Compound & Space group & System & Method & Remark & Result & lab value \\
\hline
NaBiS$_2$ & R-3m & - & r2SCAN meta-GGA & doubtful: it includes the strain energy of another functional's geometry & heat of formation -0.9 eV/atom & - \\
InGaS$_2$ & P-3m1 & two-dimensional (2D) nanosheet, layer count 2 & PBE+D3 & - & IP 6.0 eV & - \\
K$_2$Na$_4$MnCl$_8$ & I4/mmm & - & HSE06 hybrid DFT & - & maximum site-projected spin moment 4.484 μB & - \\
quartz (SiO$_2$) & P3$_2$21 & (0001) surface, 5.5 Å thick & PBE+D3(BJ) & - & IP 8.3 eV & SiO2 (amorphous): ionisation energy = 9.4 eV \\
Cd$_2$SeS & P-4m2 & - & Stillinger-Weber (force field) & - & Debye temperature from elastic constants 288.9 K & - \\
MgNiF4 & Cmmm & (100) surface, 13.2 Å film & GGA-PBE & - & maximum site-projected spin moment 1.665 μB & - \\
RhAl$_2$ & P4/mmm & neutral v$_{\mathrm{Rh}}$, supercell of 24 atoms & r2SCAN meta-GGA & - & mean radial shift ⟨Δr⟩ of the defect's first neighbours (negative if inward) -0.027 Å; max. displacement of host atoms 0.085 Å & - \\
SiGe & I-4m2 & (100) surface, H-capped slab of thickness 7.8 Å & PW91 & - & calculated band gap E$_g$ 1.2 eV & Si0.5Ge0.5 (alloy, amorphous): optical gap = 1.43 eV (film, hydrogenated a-Si,Ge:H, about 50 at.% Ge, magnetron sputtered, Tauc plot) \\
HfNbS$_4$ & P2/m & two-dimensional (2D) nanosheet, 1 layer thick & PBE+D3(BJ) & - & cleavage energy E$_{cl}$ 0.5 J/m² & - \\
BiSbS$_3$ & Cm & two-dimensional (2D) nanosheet, layer count 2 & PBE+D4 & doubtful & IP 6.3 eV & - \\
SnMoS$_4$ & P-6m2 & neutral S$_{\mathrm{Sn}}$, (0001) biaxial strain ε = +2.4%, 24-atom cell, relative to the pure elements & rev-vdW-DF2 & - & E$_f$ 2.4 eV & - \\
Hf2TiSe6 & C2/m & sheet, 2 layers & r2SCAN+D3(BJ) & - & calculated smallest direct gap 0.326 eV & - \\